Within r2SCAN+rVV10//rev-vdW-DF2, cyclo[C(C(C)(CH2))CCHC(CH3)(O)CHCH] adsorbed on Ru(10-11) (remark: the same calculation in rev-vdW-DF2 missed its lab check) is found to have an E_f [CH₄(g)/H₂O(g)/H₂(g) reference] of 9.17 eV.